With r2SCAN with spin-orbit coupling, we obtain for Li$_{2}$Se$_{2}$ (space group P6$_{3}$/mmc, #194) a band gap calculated with r2SCAN including spin-orbit coupling of 0.40 eV.
With r2SCAN with spin-orbit coupling, we obtain for Hg$_{2}$PoS (space group I$\bar{4}$2d, #122) a band gap calculated with r2SCAN including spin-orbit coupling of 0.06 eV.
With r2SCAN with spin-orbit coupling, we obtain for LiAuSe (space group P4/nmm, #129) a band gap calculated with r2SCAN including spin-orbit coupling of 0.02 eV.
With r2SCAN with spin-orbit coupling, we obtain for Fe2RuBe2Si3 (space group P4/mmm) a band gap calculated with r2SCAN including spin-orbit coupling of 0.00 eV.
With r2SCAN with spin-orbit coupling, we obtain for NiPtS$_{2}$ (space group Pmna, #53) a band gap calculated with r2SCAN including spin-orbit coupling of 0.09 eV.
With r2SCAN with spin-orbit coupling, we obtain for LiZrAlC2 (space group P2/m) a band gap calculated with r2SCAN including spin-orbit coupling of 0.00 eV.